Cd2SiTe4 (I-42m), on the lattice of Mg2SiTe4 / r²SCAN / average nearest-neighbour interatomic distance 2.613 Å / mean distance d_avg of the 4 nearest atoms from the Cd site 2.842 Å
MnNi5 (#65), lattice parameters set to TaNi5 values / r²SCAN / average nearest-neighbour interatomic distance 2.497 Å / mean distance d_avg of the 12 nearest atoms from the Mn site 2.547 Å
rutile tin dioxide (#136), +3% (100) biaxial strain, out-of-plane dimension fixed / HSE / average nearest-neighbour interatomic distance 2.101 Å / d_min(O–first shell) 2.101 Å / maximum first-shell bond length around oxygen 2.102 Å
CuIrNi (#156), lattice parameters set to CoNiCu values / r²SCAN / average nearest-neighbour interatomic distance 2.434 Å / mean distance d_avg of the 12 nearest atoms from the Ir site 2.516 Å
SrMg2Si2 (I4/mmm), on the lattice of BaMg2Si2 / r²SCAN / average nearest-neighbour interatomic distance 2.795 Å / mean distance d_avg of the 16 nearest atoms from the Sr site 3.557 Å
Al5As4N (#44), lattice parameters set to Ga5NAs4 values / r²SCAN / average nearest-neighbour interatomic distance 2.248 Å / mean first-shell distance at the Al site 2.300 Å
wurtzite silicon carbide, under +2.25% shear between [11-20] and [1-100] / r²SCAN / average nearest-neighbour interatomic distance 1.875 Å / d_min(Si–first shell) 1.875 Å / maximum first-shell bond length around silicon 1.897 Å
Pt2RhSc (#123), lattice parameters set to ScRhAu2 values / r²SCAN / average nearest-neighbour interatomic distance 2.799 Å / mean distance d_avg of the 12 nearest atoms from the Pt site 2.862 Å